the aqueous reaction [Au(SO4)(H2O)3]+ + SO42- ⇄ [Au(SO4)2(H2O)2]- + H2O (ligand, in any protonation state: sulfate) was studied in ωB97M-V/SMD//B3LYP-D4 with 12 explicit outer waters (remark: this method missed its lab check; the method's mean absolute error on like measurements is 2.5 log units), where its log10 of the association constant at 25 °C equals 0.2 and its standard reaction Gibbs energy at 25 °C equals -1.3 kJ mol⁻¹.
Within LC-ωPBE-D3(BJ)/SMD//B3LYP-D4 with no outer waters, the aqueous equilibrium [Ru(C3H4N2)(H2O)5]²⁺ + C3H4N2 ⇌ [Ru(C3H4N2)2(H2O)4]²⁺ + H2O (ligand, in any protonation state: pyrazole) (remark: the same calculation in ωB97M-V/SMD missed its lab check; the method's mean absolute error on like measurements is 10.4 log units) is found to have a log10 of the association constant at 25 °C of 8.7.
Within PBE0-D3(BJ)/SMD//B3LYP-D4 with 12 explicit outer waters, the aqueous complexation of the [Fe(NO3)(H2O)5]⁺ cation by the NO3⁻ anion to produce [Fe(NO3)2(H2O)3] + 2 H2O (ligand, in any protonation state: nitrate) (remark: the same calculation in ωB97M-V/SMD missed its lab check; the method's mean absolute error on like measurements is 3.3 log units) is found to have a log10 of the association constant at 25 °C of 3.5.
the solution-phase equilibrium C5H7O2⁻ + [Ba(H2O)9]²⁺ ⇌ [Ba(C5H7O2)(H2O)7]⁺ + 2 H2O (solvent: water) (ligand, in any protonation state: acetylacetonate) was studied in LC-ωPBE-D3(BJ)/SMD//B3LYP-D4 with no outer waters (remark: the same calculation in ωB97M-V/SMD missed its lab check; the method's mean absolute error on like measurements is 10.4 log units), where its log10 of the association constant at 25 °C equals 5.0.
the formation of [CeF3(H2O)4] from [CeF2(H2O)6]⁺ and F⁻ in aqueous solution with release of 2 H2O was studied in r²SCAN-D4/SMD//B3LYP-D4 with no outer waters (remark: the same calculation in ωB97M-V/SMD missed its lab check; the method's mean absolute error on like measurements is 10.1 log units; Ce's f orbital was held fixed, which can move it by several kJ/mol), where its log10 of the association constant at 25 °C equals 14.2.
the aqueous equilibrium [Ga(H2O)6]³⁺ + C9H6NO⁻ ⇌ [Ga(C9H6NO)(H2O)4]²⁺ + 2 H2O (ligand, in any protonation state: 8-hydroxyquinolinate) was studied in ωB97M-V/SMD//B3LYP-D4 with 12 explicit outer waters (remark: this method missed its lab check; the method's mean absolute error on like measurements is 2.5 log units), where its log10 of the association constant at 25 °C equals 14.4 and its standard reaction Gibbs energy at 25 °C equals -82.1 kJ mol⁻¹.
Within r²SCAN-D4/SMD//B3LYP-D4 with no outer waters, the aqueous equilibrium [Cu(CN)(H2O)3] + CN⁻ ⇌ [Cu(CN)2(H2O)]⁻ + 2 H2O (ligand, in any protonation state: cyanide) (remark: the same calculation in ωB97M-V/SMD missed its lab check; the method's mean absolute error on like measurements is 10.1 log units) is found to have a log10 of the association constant at 25 °C of 16.7.
Within r²SCAN-D4/SMD//B3LYP-D4 with no outer waters, ligand exchange in water ([In(C2H3O2)2(H2O)4]⁺ + C2H3O2⁻ ⇄ [In(C2H3O2)3(H2O)3] + H2O) (ligand, in any protonation state: acetate) (remark: the same calculation in ωB97M-V/SMD missed its lab check; the method's mean absolute error on like measurements is 10.1 log units) is found to have a log10 of the association constant at 25 °C of 9.6.